Simulation summary

- ordered Hg$_{0.5}$Zn$_{0.5}$CO$_{3}$ (R$\bar{3}$, no. 148): MACE-MPA-0 (machine-learned potential) incompressibility 100 GPa